## hexagonal Nb2SrBa3O9 (P6_3/m, hexagonal), (10-14) surface plane
r2SCAN results
surface energy σ: 0.80 J m⁻²

## Sr5Bi2O2 (P4/mmm)
py-sc-fermi, on r2SCAN's energies with HSE06's band edges results
log10 of the dissolved donor concentration in cm⁻³: 19.9

## orthorhombic Nb5Sr5O17 (Immm, orthorhombic)
r2SCAN results
calculated density: 5.22 g/cc
energy above the convex hull of competing phases: -1 meV atom⁻¹
cohesive energy per atom: 6.50 eV/atom
total density of states (TDOS) at EF: 0.09 per eV per atom

## orthorhombic Zr2MgO5 (Cmcm, orthorhombic)
r2SCAN results
theoretical energy gap: 4.92 eV